[r2SCAN] Co₄MoTa (F-43m): sizes of spin moments (with spin-orbit coupling, Mo) = 0.82 μB, sizes of spin moments (with spin-orbit coupling, Co) = 1.79 μB, net spin moment (with spin-orbit coupling) = 7.56 μB per formula unit
[r²SCAN+U] O₉Ra₃Ta₂Ti (P-1): sizes of spin moments (with spin-orbit coupling, Ti) = 1.20 μB
[r²SCAN+U] Bi2FeHfO6 (P21/c): sizes of spin moments (with spin-orbit coupling, Fe) = 3.46 μB
[r²SCAN+rVV10] PbPu₃Rb₃S₈ (R-3m): sizes of spin moments (with spin-orbit coupling, Pu) = 4.08 μB, net spin moment (with spin-orbit coupling) = 12.54 μB per formula unit
[r²SCAN+U+rVV10] CuNpCl5 (C2/c): sizes of spin moments (with spin-orbit coupling, Np) = 2.74 μB, net spin moment (with spin-orbit coupling) = 2.88 μB per formula unit
[r2SCAN] Ni7Pt5 (Pmmm): sizes of spin moments (with spin-orbit coupling, Ni) = 0.95 μB, sizes of spin moments (with spin-orbit coupling, Pt) = 0.35 μB, net spin moment (with spin-orbit coupling) = 7.89 μB per formula unit
[r²SCAN+U] Rb4CeAc3O8 (R-3m): sizes of spin moments (with spin-orbit coupling, Ce) = 0.93 μB, net spin moment (with spin-orbit coupling) = 0.99 μB per formula unit
[r²SCAN+U] K5NpF9 (Cmc21): sizes of spin moments (with spin-orbit coupling, Np) = 2.48 μB, net spin moment (with spin-orbit coupling) = 2.87 μB per formula unit
[r2SCAN] CrPt₂Rh₉ (P4/mmm): sizes of spin moments (with spin-orbit coupling, Cr) = 2.54 μB, net spin moment (with spin-orbit coupling) = 1.09 μB per formula unit
[r²SCAN+rVV10] FeTaTe₄ (Pmn2₁): sizes of spin moments (with spin-orbit coupling, Fe) = 1.93 μB, sizes of spin moments (with spin-orbit coupling, Ta) = 0.17 μB
[r2SCAN] Ir₂TaV (P4/mmm): sizes of spin moments (with spin-orbit coupling, V) = 1.41 μB
[r²SCAN+rVV10] CeK₃Np₃S₈ (R-3m): sizes of spin moments (with spin-orbit coupling, Ce) = 0.73 μB, sizes of spin moments (with spin-orbit coupling, Np) = 3.34 μB
[r²SCAN+rVV10] BrH₂I₃Pu₂ (P3m1): sizes of spin moments (with spin-orbit coupling, Pu) = 4.22 μB
[r2SCAN] Li₅O₆Os (C2/m): sizes of spin moments (with spin-orbit coupling, Os) = 0.37 μB
[r2SCAN] Ca2GdBiO6 (R3): sizes of spin moments (with spin-orbit coupling, Gd) = 6.80 μB, net spin moment (with spin-orbit coupling) = 6.97 μB per formula unit
[r2SCAN] AsHfMn (Pnma): sizes of spin moments (with spin-orbit coupling, Mn) = 2.92 μB
[r2SCAN] CaLa₂N₄Np (Fmm2): sizes of spin moments (with spin-orbit coupling, Np) = 2.31 μB, net spin moment (with spin-orbit coupling) = 2.84 μB per formula unit
[r2SCAN] BCuO₅Sb (C2/c): sizes of spin moments (with spin-orbit coupling, Cu) = 0.65 μB
[r²SCAN+U] Li3UO4 (I4/mmm): sizes of spin moments (with spin-orbit coupling, U) = 0.79 μB
[r2SCAN] Ni₅Rh₆W (C2/m): sizes of spin moments (with spin-orbit coupling, W) = 0.18 μB, sizes of spin moments (with spin-orbit coupling, Rh) = 0.49 μB, net spin moment (with spin-orbit coupling) = 6.41 μB per formula unit
[r²SCAN+rVV10] Rb3La2NpS6 (C2/m): sizes of spin moments (with spin-orbit coupling, Np) = 3.51 μB
[r²SCAN+rVV10] Cs₂S₆UY₂ (C2/m): sizes of spin moments (with spin-orbit coupling, U) = 1.77 μB
[r²SCAN+U+rVV10] Br₉Cs₃TlV₂ (C2/m): sizes of spin moments (with spin-orbit coupling, V) = 2.22 μB
[r2SCAN] Cu₂MnS₂SnTe₂ (C2): sizes of spin moments (with spin-orbit coupling, Mn) = 4.15 μB